marcasite iron(II) disulfide / r²SCAN / net magnetic moment μ 0.00 μB/atom
Fe2TiSi (Fm-3m) / GGA-PBEsol / volumetric mass density 7.00 g/cc
PrNiSi (I41md) / r²SCAN / formation energy -0.73 eV per atom
Sc2BI2 (R-3m) / optB86b-vdW / volumetric mass density 4.86 g/cc / signed distance to the hull of all other phases (positive above) 230 meV/atom / electronic DOS g(E_F) 0.43 per eV per atom
Li2MgOF2 (I4/mmm) / r²SCAN / volumetric mass density 2.99 g/cc / signed distance to the hull of all other phases (positive above) 17 meV/atom / cohesive energy per atom 4.67 eV per atom
HfPt3 (P63/mmc), (10-13) face / r²SCAN / surface formation energy 2.10 J/m²
Al-doped 4H-SiC (N_Al = 10^20.5 cm⁻³, T_growth = 2200 °C, anion share = 1) / VASP (PBEsol with hybrid band edges) / common logarithm of the number of holes per cubic centimeter 18.20 / thermodynamic supersaturation 0.116 eV
Re47Sn (P-62m) / r²SCAN / formation energy 0.03 eV per atom
MoNiP (Pnma) / r²SCAN / volumetric mass density 8.46 g/cc / signed distance to the hull of all other phases (positive above) 33 meV/atom / cohesive energy per atom 5.10 eV per atom / electronic DOS g(E_F) 0.71 per eV per atom; vs expt.: MoNiP (ordered Fe2P (C22) type, P-62m): density 8.26 g/cm³ (measured density)
Li2PdPb (F-43m), (210) surface / r²SCAN / surface formation energy 0.86 J/m²
Co2PtCu (R-3m) / r²SCAN / signed distance to the hull of all other phases (positive above) 18 meV/atom / electronic DOS g(E_F) 0.49 per eV per atom
Li8(O2)(PO4)2 (C2/m) / r²SCAN / formation energy -2.33 eV per atom
Ni4SnBi (I4/mmm) / r²SCAN / calculated energy gap 0.00 eV
CdTe, doped with 10^20.5 cm⁻³ Li, grown at 1000 °C with anion share 1 / VASP (PBEsol) / common logarithm of the number of holes per cubic centimeter 20.02 / acceptor depth 0.0498 eV / log₁₀ of the solubility C_sol in cm⁻³ 21.42 / thermodynamic supersaturation -0.161 eV
Y2ThCu4 (Imm2) / r²SCAN / formation energy -0.19 eV per atom
Cs2MgF4 (Pnma) / r²SCAN / cell volume per atom 21.8 Å³ per atom